Computed values

formula  symmetry  system  method  remark  top optical phonon [cm⁻¹]
trigonal GaB2P2Sb  P3m1  at p = 5 GPa  PBEsol  without LO-TO splitting  748
orthorhombic Sc2InAlN4  Cmmm  -  SevenNet-0 (machine-learned potential)  without LO-TO splitting  693
tetragonal WNi4  I4/m  -2% strain applied along the [100] axis  r2SCAN  without LO-TO splitting  274
tetragonal Zr2AuAs4  P-4m2  at the lattice parameters of Zr2CuAs4  r2SCAN  without LO-TO splitting  242
monoclinic CuAlSTe  Cc  (001) plane strained biaxially by +1%  r2SCAN  without LO-TO splitting  409
rhombohedral CdZn4SeTe4  R3m  (10-10) plane strained biaxially by -2.4%  PET-MAD-S 1.6 (machine-learned potential)  without LO-TO splitting  229
CdIrF6  R-3  -  HSE06  without LO-TO splitting  651
tetragonal La3MnSb  P4mm  -  MACE-MPA-0 (machine-learned potential)  without LO-TO splitting  88
monoclinic Ag3SnF7  Cm  at p = 2 GPa  PBEsol  without LO-TO splitting  515
SrAg2Se2  P-3m1  -  PBEsol  without LO-TO splitting  167
GaAl3AsSb3  Amm2  at 1 GPa  PBEsol  without LO-TO splitting  350
rhombohedral Cs2SnHgBr6  R-3  -  vdW-DF  without LO-TO splitting  160